First-principles data

When the Li2AgSb(110)/Si(110) interface, lattice match 3 is calculated with r²SCAN+rVV10 with HSE06 band edges, the valence-band edge of the film above that of the substrate is 0.933 eV and the conduction-band edge of the film above that of the substrate is 0.482 eV. We ran r²SCAN+rVV10 with HSE06 band edges on Immm LiC(011) on Fd-3m Ge(100), fit 2 and found that its valence-band edge of the film above that of the substrate is -3.48 eV and its conduction-band edge of the film above that of the substrate is 0.495 eV.